Computed values

YAlN2 in R-3m / r2SCAN meta-GGA / hole mass (harmonic mean over directions) 0.465 m_e
B3 Ga2 In1 N6 in P3m1 / HSE06@PBE / calculated smallest direct gap 1.685 eV